[ωB97X-D3(BJ)] Mo(C6H6)(CO)2 + Si2H6 → Mo(C6H6)(SiH3)2(CO)2 (gas phase, oxidative addition): Hirshfeld stockholder charge of the first reactant's molybdenum atom = 0.32 e, Si-Si bond length (reacting bond, second reactant) = 2.33 Å, order of the reacting silicon-silicon bond in the second reactant from Mayer analysis = 0.95, second reactant's Hirshfeld charge on the reaction-site silicon atom = 0.2 e
[ωB97X-D3(BJ)] the gas-phase reaction Mo(MeCp)(CO)(NO) + Si(CH3)(OSiH3)3 → Mo(Si(OSiH3)3)(MeCp)(CH3)(CO)(NO), second reactant: a molecular model of a methyl; surface modeled: a low-k organosilicate: Hirshfeld stockholder charge of the first reactant's molybdenum atom = 0.43 e, second reactant's reacting Si–C bond length = 1.84 Å, Mayer bond index for the Si-C bond that reacts in the second reactant = 1.22, second reactant's Hirshfeld charge on the reaction-site silicon atom = 0.57 e